Calculated properties

Boltzmann equation in r2SCAN+rVV10 predicts that InRbTe₂ in I4/mcm has a relative coherence contribution to the lattice thermal conductivity at room temperature (BTE, r2SCAN) of 4.62 %, an anisotropy factor κ_lat(max)/κ_lat(min) at room temperature from the BTE with the r2SCAN meta-GGA of 2.35, a smallest principal value of the lattice thermal conductivity tensor at room temperature from the Boltzmann transport equation with r²SCAN of 1.01 W/m·K, an average relative linewidth ⟨Γ/ω⟩ at room temperature from the r2SCAN phonon Boltzmann equation of 2.07 % and an average κ_L at room temperature (BTE, r2SCAN) of 1.46 W/m·K.
Boltzmann equation in r2SCAN predicts that In₂O₆SnZn in R3 has a relative coherence contribution to the lattice thermal conductivity at room temperature (BTE, r2SCAN) of 4.27 %, an anisotropy factor κ_lat(max)/κ_lat(min) at room temperature from the BTE with the r2SCAN meta-GGA of 1.06, a smallest principal value of the lattice thermal conductivity tensor at room temperature from the Boltzmann transport equation with r²SCAN of 6.73 W/m·K, an average relative linewidth ⟨Γ/ω⟩ at room temperature from the r2SCAN phonon Boltzmann equation of 2.08 % and a r²SCAN-calculated mean κ_ph at room temperature of 7 W/m·K.
Boltzmann equation in r2SCAN+rVV10 gives ordered GeTe₀.₇₅Se₀.₂₅ in R3m a relative coherence contribution to the lattice thermal conductivity at room temperature (BTE, r2SCAN) of 7.00 %, an anisotropy factor κ_lat(max)/κ_lat(min) at room temperature from the BTE with the r2SCAN meta-GGA of 1.28, a smallest principal value of the lattice thermal conductivity tensor at room temperature from the Boltzmann transport equation with r²SCAN of 1.97 W/m·K, an average relative linewidth ⟨Γ/ω⟩ at room temperature from the r2SCAN phonon Boltzmann equation of 2.00 % and an average κ_L at room temperature (BTE, r2SCAN) of 2.34 W/m·K.
Boltzmann equation in r2SCAN gives Cu₂SeSiTe₂ in Cmc2₁ a relative coherence contribution to the lattice thermal conductivity at room temperature (BTE, r2SCAN) of 1.92 %, an anisotropy factor κ_lat(max)/κ_lat(min) at room temperature from the BTE with the r2SCAN meta-GGA of 1.06, a smallest principal value of the lattice thermal conductivity tensor at room temperature from the Boltzmann transport equation with r²SCAN of 4.84 W/m·K, a r2SCAN average phonon linewidth-to-frequency ratio at room temperature of 1.5 % and an average κ_L at room temperature (BTE, r2SCAN) of 4.96 W/m·K.
Boltzmann equation in r2SCAN+rVV10 predicts that Cu₂SiTe₄Zn in I4̄2m has a relative coherence contribution to the lattice thermal conductivity at room temperature (BTE, r2SCAN) of 1.11 %, an anisotropy factor κ_lat(max)/κ_lat(min) at room temperature from the BTE with the r2SCAN meta-GGA of 1.25, a smallest principal value of the lattice thermal conductivity tensor at room temperature from the Boltzmann transport equation with r²SCAN of 8.03 W/m·K, an average relative linewidth ⟨Γ/ω⟩ at room temperature from the r2SCAN phonon Boltzmann equation of 1.04 % and an average κ_L at room temperature (BTE, r2SCAN) of 9.36 W/m·K.
Boltzmann equation in r2SCAN predicts that HgGa4As4S in R3m has a relative coherence contribution to the lattice thermal conductivity at room temperature (BTE, r2SCAN) of 2.00 %, an anisotropy factor κ_lat(max)/κ_lat(min) at room temperature from the BTE with the r2SCAN meta-GGA of 4.23, a smallest principal value of the lattice thermal conductivity tensor at room temperature from the Boltzmann transport equation with r²SCAN of 1.90 W/m·K, an average relative linewidth ⟨Γ/ω⟩ at room temperature from the r2SCAN phonon Boltzmann equation of 1.40 % and a r²SCAN-calculated mean κ_ph at room temperature of 6 W/m·K.
Boltzmann equation in r2SCAN predicts that InLa₃O₆ in Cmc2₁ has a relative coherence contribution to the lattice thermal conductivity at room temperature (BTE, r2SCAN) of 12.00 %, an anisotropy factor κ_lat(max)/κ_lat(min) at room temperature from the BTE with the r2SCAN meta-GGA of 1.47, a smallest principal value of the lattice thermal conductivity tensor at room temperature from the Boltzmann transport equation with r²SCAN of 2.64 W/m·K, an average relative linewidth ⟨Γ/ω⟩ at room temperature from the r2SCAN phonon Boltzmann equation of 2.70 % and a r²SCAN-calculated mean κ_ph at room temperature of 3.17 W/m·K.
Boltzmann equation in r2SCAN gives Mg₂O₈Te₃ in C2/c a relative coherence contribution to the lattice thermal conductivity at room temperature (BTE, r2SCAN) of 12.98 %, an anisotropy factor κ_lat(max)/κ_lat(min) at room temperature from the BTE with the r2SCAN meta-GGA of 1.41, a smallest principal value of the lattice thermal conductivity tensor at room temperature from the Boltzmann transport equation with r²SCAN of 2.79 W/m·K, an average relative linewidth ⟨Γ/ω⟩ at room temperature from the r2SCAN phonon Boltzmann equation of 2.33 % and a r²SCAN-calculated mean κ_ph at room temperature of 3.22 W/m·K.
Boltzmann equation in r2SCAN+rVV10 predicts that ordered Mg₀.₂₅Zn₀.₇₅Te in I4̄2m has a relative coherence contribution to the lattice thermal conductivity at room temperature (BTE, r2SCAN) of 1.00 %, an anisotropy factor κ_lat(max)/κ_lat(min) at room temperature from the BTE with the r2SCAN meta-GGA of 1.03, a smallest principal value of the lattice thermal conductivity tensor at room temperature from the Boltzmann transport equation with r²SCAN of 12.75 W/m·K, an average relative linewidth ⟨Γ/ω⟩ at room temperature from the r2SCAN phonon Boltzmann equation of 1.00 % and an isotropically averaged lattice contribution to the thermal conductivity at room temperature (vdW-corrected r2SCAN) of 13.02 W/m·K.
Boltzmann equation in r2SCAN gives BeO₂Zn in I4̄2d a relative coherence contribution to the lattice thermal conductivity at room temperature (BTE, r2SCAN) of 1.14 %, an anisotropy factor κ_lat(max)/κ_lat(min) at room temperature from the BTE with the r2SCAN meta-GGA of 1.20, a smallest principal value of the lattice thermal conductivity tensor at room temperature from the Boltzmann transport equation with r²SCAN of 23.46 W/m·K, an average relative linewidth ⟨Γ/ω⟩ at room temperature from the r2SCAN phonon Boltzmann equation of 0.89 % and a r²SCAN-calculated mean κ_ph at room temperature of 26.6 W/m·K.
Boltzmann equation in r2SCAN gives BaO₉Te₄ in C2/c a relative coherence contribution to the lattice thermal conductivity at room temperature (BTE, r2SCAN) of 43.47 % and an average relative linewidth ⟨Γ/ω⟩ at room temperature from the r2SCAN phonon Boltzmann equation of 3.92 %.
Boltzmann equation in r2SCAN predicts that rhombohedral AlO₃Pr has a relative coherence contribution to the lattice thermal conductivity at room temperature (BTE, r2SCAN) of 7.37 %, a ratio of the largest to the smallest principal lattice thermal conductivity at room temperature calculated with r2SCAN of 1.43, a minimum over directions of the r2SCAN lattice thermal conductivity (LTC) at room temperature of 7.31 W/m·K, a r2SCAN average phonon linewidth-to-frequency ratio at room temperature of 2.2 % and an average κ_L at room temperature (BTE, r2SCAN) of 8.35 W/m·K.
Boltzmann equation in r2SCAN predicts that KO₇V₃ in C2/m has a relative coherence contribution to the lattice thermal conductivity at room temperature (BTE, r2SCAN) of 19.00 % and an average relative linewidth ⟨Γ/ω⟩ at room temperature from the r2SCAN phonon Boltzmann equation of 3.00 %.
Boltzmann equation in r2SCAN predicts that Ba3Hf2O7 in I4/mmm has a relative coherence contribution to the lattice thermal conductivity at room temperature (BTE, r2SCAN) of 9.00 %, an anisotropy factor κ_lat(max)/κ_lat(min) at room temperature from the BTE with the r2SCAN meta-GGA of 1.91, a smallest principal value of the lattice thermal conductivity tensor at room temperature from the Boltzmann transport equation with r²SCAN of 2.67 W/m·K, an average relative linewidth ⟨Γ/ω⟩ at room temperature from the r2SCAN phonon Boltzmann equation of 2.80 % and a r²SCAN-calculated mean κ_ph at room temperature of 4.29 W/m·K.
Boltzmann equation in r2SCAN predicts that AlO₄V in P1̄ has a relative coherence contribution to the lattice thermal conductivity at room temperature (BTE, r2SCAN) of 8.01 %, an anisotropy factor κ_lat(max)/κ_lat(min) at room temperature from the BTE with the r2SCAN meta-GGA of 1.35, a smallest principal value of the lattice thermal conductivity tensor at room temperature from the Boltzmann transport equation with r²SCAN of 6.83 W/m·K, an average relative linewidth ⟨Γ/ω⟩ at room temperature from the r2SCAN phonon Boltzmann equation of 1.31 % and a r²SCAN-calculated mean κ_ph at room temperature of 8.08 W/m·K.
Boltzmann equation in r2SCAN gives zinc-blende AlAs in F4̄3m a relative coherence contribution to the lattice thermal conductivity at room temperature (BTE, r2SCAN) of 0.32 %, an anisotropy factor κ_lat(max)/κ_lat(min) at room temperature from the BTE with the r2SCAN meta-GGA of 1.00, a smallest principal value of the lattice thermal conductivity tensor at room temperature from the Boltzmann transport equation with r²SCAN of 101.93 W/m·K, a r2SCAN average phonon linewidth-to-frequency ratio at room temperature of 0.3 % and an average κ_L at room temperature (BTE, r2SCAN) of 101.93 W/m·K. When it is measured, the thermal conductivity is 0.8 W/(cm K), or 80 W/(m K) (zincblende).